DFT results

β-N<sub>4</sub>Si<sub>3</sub>, vacant nitrogen site (Va<sub>N</sub>), N site, CN = 3 (Si), d<sub>avg</sub> = 1.73 Å, M = 0 μB (q = +3), 1 μB (q = +2) | HISS (remark: one charge is never the lowest (negative U)) | ΔQ in the one-dimensional configuration coordinate diagram (+3/+2): 3.69 amu^½ Å | maximum atomic displacement between charge states +3 and +2: 0.45 angstrom
substitutional Ru at the Ni site 4.2 Å below the Al/Ni-terminated NiAl(110) surface | RPBE on rescaled rev-vdW-DF2 geometries (remark: the same calculation in rev-vdW-DF2 missed its lab check on pure metals) | incorporation energy of Ru in place of Ni with respect to crystalline Ru and ferromagnetic crystalline Ni: -0.06 eV